Calculated properties

Crystal & Functional & Remark & Reaction energy with each species adsorbed separately [eV] \\
\hline
the reaction cyclo[CCHCHCHCHCH]* + O* → cyclo[CCCHCHCHCH]* + OH* on Ir(100) & rev-vdW-DF2 & not checked against measurements & -0.32 \\